DFT results

At the r2SCAN level, CaTa4S8 (P63/mmc, no. 194) shows an avg. Bader vol. (Ca) of 14.2 Å^3, an avg. Bader vol. (Ta) of 13.0 Å^3 and an avg. Bader vol. (S) of 26.0 Å^3.

At the r2SCAN level, WMoPt3 (C2/m, no. 12) shows an avg. Bader vol. (W) of 13.4 Å^3, an avg. Bader vol. (Mo) of 12.8 Å^3 and an avg. Bader vol. (Pt) of 16.8 Å^3.

At the r2SCAN level, Ca2ZnGe2 (C2/m, no. 12) shows an avg. Bader vol. (Ca) of 14.8 Å^3, an avg. Bader vol. (Zn) of 19.1 Å^3 and an avg. Bader vol. (Ge) of 30.9 Å^3.

At the r2SCAN level, Pd5AgAu4 (P4/mmm, no. 123) shows an avg. Bader vol. (Pd) of 15.4 Å^3, an avg. Bader vol. (Ag) of 15.6 Å^3 and an avg. Bader vol. (Au) of 17.2 Å^3.

At the r2SCAN level, Ti4Fe3Pd (P4/mmm, no. 123) shows an avg. Bader vol. (Ti) of 10.2 Å^3, an avg. Bader vol. (Fe) of 16.9 Å^3 and an avg. Bader vol. (Pd) of 20.9 Å^3.

At the r2SCAN level, NbRh2Al3 (P4/mmm, no. 123) shows an avg. Bader vol. (Nb) of 18.7 Å^3, an avg. Bader vol. (Rh) of 22.3 Å^3 and an avg. Bader vol. (Al) of 7.6 Å^3.

According to r2SCAN, AgSO4 (Pnma) has an avg. Bader vol. (Ag) of 15.7 Å^3, an avg. Bader vol. (S) of 3.6 Å^3 and an avg. Bader vol. (O) of 15.0 Å^3.

At the r2SCAN level, Pd2ZnAl8 (C2/m, no. 12) shows an avg. Bader vol. (Pd) of 29.3 Å^3, an avg. Bader vol. (Zn) of 19.4 Å^3 and an avg. Bader vol. (Al) of 11.6 Å^3.

At the r²SCAN+rVV10 level, Cs6PaO6 (R-3) shows an avg. Bader vol. (Cs) of 34.2 Å^3, an avg. Bader vol. (Pa) of 15.8 Å^3 and an avg. Bader vol. (O) of 16.4 Å^3.

At the r2SCAN level, SrCaZnF6 (P-31c) shows an avg. Bader vol. (Sr) of 17.8 Å^3, an avg. Bader vol. (Ca) of 11.7 Å^3, an avg. Bader vol. (Zn) of 8.6 Å^3 and an avg. Bader vol. (F) of 16.7 Å^3.

At the r2SCAN level, Ta4Nb3 (R-3m, no. 166) shows an avg. Bader vol. (Ta) of 18.8 Å^3 and an avg. Bader vol. (Nb) of 17.1 Å^3.

At the r2SCAN level, KNaCaMg5Si8O22F2 (C2, no. 5) shows an avg. Bader vol. (K) of 19.1 Å^3, an avg. Bader vol. (Na) of 8.5 Å^3, an avg. Bader vol. (Ca) of 11.9 Å^3, an avg. Bader vol. (Mg) of 4.5 Å^3, an avg. Bader vol. (Si) of 2.8 Å^3 and an avg. Bader vol. (O) of 15.5 Å^3.

At the r2SCAN level, Y4AlGe3 (Pmm2, no. 25) shows an avg. Bader vol. (Y) of 17.5 Å^3, an avg. Bader vol. (Al) of 25.2 Å^3 and an avg. Bader vol. (Ge) of 30.4 Å^3.

At the r2SCAN level, YNi4Ga8 (I4/mmm, no. 139) shows an avg. Bader vol. (Y) of 14.8 Å^3, an avg. Bader vol. (Ni) of 13.1 Å^3 and an avg. Bader vol. (Ga) of 14.7 Å^3.

According to r2SCAN, BaMg2AgAu4 (R-3m, no. 166) has an avg. Bader vol. (Ba) of 28.3 Å^3, an avg. Bader vol. (Mg) of 6.5 Å^3, an avg. Bader vol. (Ag) of 17.3 Å^3 and an avg. Bader vol. (Au) of 30.3 Å^3.

According to r2SCAN, Ti5Sn3As (P63/mcm, no. 193) has an avg. Bader vol. (Ti) of 12.1 Å^3, an avg. Bader vol. (Sn) of 27.5 Å^3 and an avg. Bader vol. (As) of 20.6 Å^3.